Calculated properties

aqueous C3H8NO2⁺, singlet, protonated at amine N and carboxyl O; ligand, in any protonation state: L-alaninate; B3LYP-D4/C-PCM with no outer waters; O-H bond length of the most positive H 0.977 Å; zero-point energy 320.0 kJ/mol
aqueous [Al(C6H5O3)(H2O)4]²⁺, octahedral, singlet, ligand bound by 1 carbonyl O and 1 phenolic O; ligand, in any protonation state: maltolate; B3LYP-D4/C-PCM with no outer waters; O-H bond length of the most positive H 0.973 Å; zero-point energy 539.3 kJ/mol; coordination number of Al 6